First-principles data

Within DFT-HSE06, C5NbZr4 in I4/m, #87 is found to have a ΔE_f of -0.97 eV per atom. GeSi13 in Cm (at 1.5 GPa) was studied in GFN1-xTB (tight binding), where its volume per atom equals 21.8 Å³ per atom. CdPb2S6Sn3 in C2/m, #12 was studied in DFT-PBEsol, where its median energy of optical excitations equals 2.366 eV. Sr6SbP5 in P31m (on the lattice of Ca6SbP5) was studied in DFT-r2SCAN, where its calculated VBM–CBM gap equals 0.57 eV. 1T'-tantalum(IV) telluride in C2/m, #12 (at 3 GPa) was studied in r2SCAN+D3(BJ), where its average DOS within approximately ±0.2 eV of the Fermi level equals 0.339 states/eV per atom. Ni5Pd in P4/mmm, #123 (spins ferromagnetic) was studied in WC, where its net spin moment equals 0.57 μB per atom. Within DFT-PBEsol, GaInMo2O8 in Imm2, #44 (at 5 GPa) is found to have a calculated VBM–CBM gap of 0.00 eV. MgSeSnTe in P6_3mc, #186 was studied in r2SCAN+rVV10, where its harmonic mean of the directional hole effective masses equals 0.457 m_0.